| crystal | case | functional | remark | result |
|---|---|---|---|---|
| initially bare Al(111), after adsorbing 7.3 Br per nm² | reaction Br(g) → Br(surface), 0.83 nm² cell | RPBE//r2SCAN+rVV10 | r2SCAN+rVV10 missed its lab check; a rebuilt layer, which a real surface needn't reach | mean differential reaction energy over the range from zero to this coverage -2.57 eV |
| initially clean a-HfO2 with substitutional S_O at an areal density of 7.5 nm⁻² | reaction O(surface) + H2S(g) → S(surface) + H2O(g), simulation cell with a 1.20 nm² cross-section parallel to the surface | HSE06//r2SCAN+rVV10 | not checked against measurements; a rebuilt layer, which a real surface needn't reach; one patch of a glass that a learned potential made; the slab may be too thin | mean differential reaction energy over the range from zero to this coverage 0.33 eV; coverage-averaged reaction energy, 5.0 nm⁻² → this coverage 0.82 eV |
| H-covered Si(111) at 5.2 H atoms/nm², starting from the clean (2×2) reconstruction with adatoms and rest atoms | reaction H(g) → H(surface), simulation cell with a 1.53 nm² cross-section parallel to the surface | rev-vdW-DF2//r2SCAN+rVV10 | r2SCAN+rVV10 missed its lab check on metals; a rebuilt layer, which a real surface needn't reach | mean differential reaction energy over the range from zero to this coverage -3.26 eV |
| F-adsorbed Cu(110) (θ = 1.4 F/nm², initially adsorbate-free surface) | reaction F(g) → F(surface), simulation cell with a 0.72 nm² cross-section parallel to the surface | RPBE//r2SCAN+rVV10 | r2SCAN+rVV10 missed its lab check | mean differential reaction energy over the range from zero to this coverage -3.86 eV |